transition-state theory on r2SCAN+rVV10 (no better than guessing on published processes) predicts that the initial uptake of tetrakis(dimethylamido)hafnium after the inhibitor trimethoxy(propyl)silane (100 Pa; a full layer wherever it stays) on adsorbate-free W(110) paired with hydroxylated monoclinic-phase ZrO₂(1̄11) bearing 4.5 bridging OH per square nanometre (precursor pressure of 10 Pa) (remark: this method missed its lab check on sticking probabilities; first steps on ideal surfaces, not a film's selectivity; this approach missed its lab check on selectivity; uptake on ZrO2 may be too low) has a decadic logarithm of the uptake rate ratio r(W(110))/r(ZrO₂) at 150 °C of 33.2.